Ba2Pt4InSn in P-3m1 by SevenNet-0 (machine-learned potential) -> shear modulus (Hill average) 23.87 GPa, Young's modulus (Hill average) 64.33 GPa, elastic constant C11 131.6 GPa, elastic constant C12 67.49 GPa, elastic constant C13 36.82 GPa, elastic constant C33 101.8 GPa
La2NiZnO6 in R-3, (11-20) surface, 5.5 Å film by PBEsol -> calculated smallest direct gap 0.330 eV
Ti4PdAu in P4/mmm by HSE06 -> volume 16.4 Å³/atom
MgV4AlC2 in P-6m2 by r2SCAN -> density of states within about 0.2 eV of the Fermi level 0.598 states/eV per atom
In2GaAs3 in C2221, (110) surface, 5.7 Å film by HSE06 -> electron affinity 3.85 eV
scheelite-type lithium scandium tetrafluoride, O replacing F, 1 in 16 by r2SCAN+D3(BJ) -> net spin moment of the cell 1 μB, largest spin moment on one atom 0.823 μB
Ga4AlN3P2 in C2, (100) slab, 15.4 Å film by PBEsol+D3 -> calculated band gap 0.60 eV
Sb2Se2Te in R-3m, As replacing Se, 1 in 14 by HSE06+D3(BJ) (remark: doubtful: it includes the strain energy of another functional's geometry) -> substitution energy 0.87 eV